DFT results

We ran r²SCAN on NdCoSi3 (No. 107) and found that its intraband plasma energy at the r2SCAN level is 3.97 eV, its r2SCAN resistivity of a square wire of width 8 nm at 300 K is 39.6 μΩ cm, its phonon contribution to the resistivity at 77 K (Ziman formula, r2SCAN meta-GGA) is 2.65 μΩ cm, its τ_Drude (300 K, r2SCAN) is 12.1 fs, its phonon-limited TCR at 300 K is 0.399 % per K and its maximum-to-minimum directional resistivity ratio from the r²SCAN functional is 1.50.

We ran Eliashberg theory (on r²SCAN's linear response, with PBEsol's spin-orbit correction) on Ti2Ta2C3 (No. 12) and found that its Sommerfeld constant from r2SCAN with any spin-orbit coupling correction included is 4.45 mJ/(mol K²), its superconducting transition temperature from anisotropic Eliashberg theory in r2SCAN, including any correction for spin-orbit coupling is 0.0 K, its electron-phonon coupling strength is 0.20, its isotropic Migdal–Eliashberg critical temperature is 0.0 K, its λ⟨ω²⟩ (r2SCAN, with any SOC correction) is 446 meV² and its logarithmic average phonon frequency ω_log in r2SCAN, including any spin-orbit correction is 32.5 meV.

We ran harmonic phonons in HSE06 (as a correction to r²SCAN's) on Ba3Sr4O7 (Immm) and found that its per-axis RMS thermal displacement of Ba atoms at 298 K from HSE06 is 0.087 angstrom and its Ba phonon band center from HSE06 is 105 cm-1.

We ran r²SCANh on α-PbO2-type SnO2 (Pbcn) and found that its net magnetization is 0.0 μ_B/atom.

When AgMg2GaS4 (No. 31) (temperature: 300) is calculated with r²SCAN, the highest principal lattice thermal conductivity (LTC) at 300 K from an r2SCAN phonon BTE calculation is 2.89 W/(m K), the lattice contribution to the thermal conductivity at 300 K (directional average, single isotope per element, r2SCAN + BTE) is 2.77 W/(m K), the four-phonon contribution to the total scattering rate of heat-carrying phonons at 300 K (BTE, r2SCAN) is 17.5 %, the phonon mean free path at 50% cumulative lattice thermal conductivity at 300 K (BTE, r2SCAN) is 97.9 nm, the lattice contribution to the thermal conductivity along a at 300 K (Boltzmann transport, r2SCAN functional) is 2.89 W/(m K) and the BTE-calculated b-direction phonon thermal conductivity κph at 300 K in r2SCAN is 2.54 W/(m K).

When a (013)-oriented TaFeAs surface (No. 62) is calculated with r²SCAN, the surface energy is 1.5 J/m².

We ran r²SCAN+U with independent particles and HSE06's gap on cubic zirconium pyrovanadate (No. 205) (gap: HSE06, wavelength: 248, thickness: 500) and found that its spread of the absorption onset energy E_onset between polarisations is 0.00 eV, its abs. coeff. (248 nm) is 65.11 per μm, its maximum theoretical power conversion efficiency (PCE) of a solar absorber layer 500 nm thick is 0.0 %, its independent-particle electronic dielectric constant is 3.79 and its νd is 17.3.

We ran r²SCAN on the (112) surface of ZnGa2S4 (P-42m) and found that its surface energy is 0.6 J/m².